DFT results

clean ruthenium (0001) surface, tetrakis(dimethylamido)hafnium adsorbed on a full inhibitor layer of isopropanol (bound by iPrOH → C3H7O* + ½ H2; 3.8 per nm²), 1.57 nm² supercell
functional: rev-vdW-DF2//r2SCAN+rVV10
remark: not checked against measurements
molecular adsorption energy (negative if bound): -0.50 eV

clean tungsten (110) surface, tetrakis(ethylmethylamido)hafnium adsorbed on a full inhibitor layer of (dimethylamino)trimethylsilane (bound by SiMe3(NMe2) → SiC5H14N* + ½ H2; 2.0 per nm²), 1.48 nm² supercell
functional: rev-vdW-DF2//r2SCAN+rVV10
remark: not checked against measurements; its electronic state is in doubt
molecular adsorption energy (negative if bound): -0.68 eV

amorphous Al2O3 with no terminating surface groups, aniline adsorbed, 1.11 nm² supercell
functional: ωB97M-V//r2SCAN+rVV10
remark: not checked against measurements; one patch of a glass that a learned potential made
molecular adsorption energy (negative if bound): -1.88 eV

β-Si3N4(0001) with 6.0 OH and 6.0 NH per nm², carrying the product of Mo(CO)6 → Mo(CO)5* + CO, H2 adsorbed, 1.50 nm² cell
functional: rev-vdW-DF2//r2SCAN+rVV10
remark: not checked against measurements; the slab has a lower form
molecular adsorption energy (negative if bound): -0.08 eV

amorphous HfO2 with 6.7 OH per nm², MoCl5 adsorbed, 1.19 nm² cell
functional: HSE06-D3(BJ)//r2SCAN+rVV10
remark: not checked against measurements; includes a rearrangement of the surface; one patch of a glass that a learned potential made
molecular adsorption energy (negative if bound): -3.10 eV

dried amorphous SiO2, with strained, exposed Si and 1.4 free OH per nm², MoO2Cl2 adsorbed on a full inhibitor layer of butanethiol (bound by BuSH → C4H9S* + H*; 0.7 per nm²), 1.45 nm² cell
functional: ωB97M-V//r2SCAN+rVV10
remark: not checked against measurements; one patch of a glass that a learned potential made; the slab has a lower form
molecular adsorption energy (negative if bound): -0.74 eV

amorphous TiO2 with 4.1 OH/nm², TiCl4 adsorbed on a full inhibitor layer of butanethiol (bound by BuSH + OH* → C4H9S* + H2O; 2.7 per nm²), less one molecule per cell,, 1.46 nm² supercell
functional: r2SCAN+rVV10
remark: not checked against measurements; one patch of a glass that a learned potential made
molecular adsorption energy (negative if bound): -1.53 eV

AlN(0001) with 3/4 ML NH2 and 1/4 ML NH3 on the top-layer Al atoms, acetic acid adsorbed, 1.00 nm² supercell
functional: HSE06-D3(BJ)//r2SCAN+rVV10
remark: not checked against measurements; the polar slab has an unscreened field
molecular adsorption energy (negative if bound): -0.58 eV

bare TiN(100), (tert-butyl)(dimethylamino)dimethylsilane adsorbed, 1.16 nm² cell
functional: optB88-vdW//r2SCAN+rVV10
remark: not checked against measurements
molecular adsorption energy (negative if bound): -1.06 eV

bare C54-TiSi2(001), MoF6 adsorbed, 1.57 nm² cell
functional: RPBE//r2SCAN+rVV10
remark: not checked against measurements; a lower, reacted state exists; includes a rearrangement of the surface; the adsorbed molecule has a nearly broken bond; the slab has a lower form
molecular adsorption energy (negative if bound): -2.18 eV

clean copper (111) surface, MoCl5 adsorbed on a full inhibitor layer of ethanol (bound by EtOH → C2H5O* + ½ H2; 4.7 per nm²), less one molecule per cell,, 1.48 nm² supercell
functional: optB88-vdW//r2SCAN+rVV10
remark: not checked against measurements; the inhibitors move aside, over an unknown barrier
molecular adsorption energy (negative if bound): -2.83 eV

clean molybdenum (110) surface, Mo(CO)6 adsorbed on a full inhibitor layer of 1-hexyne (bound by BuCCH → C6H9* + ½ H2; 5.9 per nm²), 1.54 nm² supercell
functional: rev-vdW-DF2//r2SCAN+rVV10
remark: not checked against measurements
molecular adsorption energy (negative if bound): -0.27 eV

Cu2O(100) with 5.6 bridging OH per nm² (a model of copper's native oxide), tricarbonyl(cycloheptatriene)molybdenum adsorbed, 1.43 nm² cell
functional: HSE06-D3(BJ)//r2SCAN+rVV10
remark: not checked against measurements
molecular adsorption energy (negative if bound): -1.07 eV